DFT (r2SCAN) predicts that a 2D sheet of MnLa2Se2Te2 has a hole conductivity effective mass (directional harmonic mean) of 0.567 m0 and a max. atomic spin moment ms of 4.450 Bohr magnetons.
vdW-DF-cx gives Sc2InAlN4 [P4/mmm] a hole conductivity effective mass (directional harmonic mean) of 0.281 m0, a shear modulus (VRH average) of 137.7 GPa, a VRH Young's modulus of 333.3 GPa, an elastic stiffness constant C11 of 406.2 GPa and an elastic stiffness constant C12 of 68.09 GPa.
DFT-PBEsol gives Hf2ZrTiO8 [I-4] (under biaxial strain of +2.4% in the (100) plane, other dimensions fixed) a hole conductivity effective mass (directional harmonic mean) of 1.761 m0 and an average in-plane stress (tensile positive) of 9.078 GPa.
DFT-PBE gives Bi2ZrWO8 [C2] ((010) biaxial strain, ε = -1.2%) a hole conductivity effective mass (directional harmonic mean) of 0.661 m0.
DFT-PBEsol gives a 2D sheet of Bi5SbTe9 (biaxial in-plane strain ε = +1%) (remark: doubtful) a hole conductivity effective mass (directional harmonic mean) of 0.973 m0.
optB86b-vdW predicts that InGa3Se2S2 [P3m1] (at 1 GPa) has a hole conductivity effective mass (directional harmonic mean) of 0.259 m0.
DFT (r2SCAN) predicts that ScBi2GaO6 [R-3] (-3% biaxial strain in the (0001) plane) has a hole conductivity effective mass (directional harmonic mean) of 1.647 m0.
DFT (r2SCAN) gives B4N3P [Cm] ((001) biaxial strain, ε = +1.5%) a hole conductivity effective mass (directional harmonic mean) of 0.360 m0, an energy difference ΔE with respect to the unstrained lattice of 6.403 meV per atom and an average in-plane stress (tensile positive) of 9.543 GPa.
revTPSS predicts that Zr2N2O [I4/mmm] (remark: doubtful) has a hole conductivity effective mass (directional harmonic mean) of 0.652 m0.
DFT (r2SCAN) predicts that β-NaS [P63/mmc] (+3% biaxial strain in the (0001) plane, other dimensions held) (remark: doubtful) has a hole conductivity effective mass (directional harmonic mean) of 1.086 m0.
DFT-PBEsol predicts that MgAl2ZrO6 [P4/mmm] (remark: doubtful) has a hole conductivity effective mass (directional harmonic mean) of 0.870 m0.
DFT-PBEsol predicts that SnHf3O8 [P3m1] ((10-10) biaxial strain, ε = -2%) (remark: doubtful) has a hole conductivity effective mass (directional harmonic mean) of 1.786 m0 and an energy difference ΔE with respect to the unstrained lattice of 5.217 meV per atom.
DFT (LDA) predicts that La2LuAlO6 [C2/m] has a hole conductivity effective mass (directional harmonic mean) of 1.330 m0.
DFT-PBEsol gives TlPbI3 [Pm-3m] a hole conductivity effective mass (directional harmonic mean) of 0.134 m0.
r2SCAN+rVV10 gives Hf2Zr2SnS10 [P-3m1] a hole conductivity effective mass (directional harmonic mean) of 0.710 m0.
PW91 gives Al4PAs3 [Cm] (at the lattice parameters of Ga4PAs3) a hole conductivity effective mass (directional harmonic mean) of 0.254 m0.